First-principles data

- Cu8Ge (space group I4/mmm): r2SCAN meta-GGA formation energy from the elements 0.01 eV per atom
- Y3GaO (space group Pnma): r2SCAN meta-GGA formation energy from the elements -1.55 eV per atom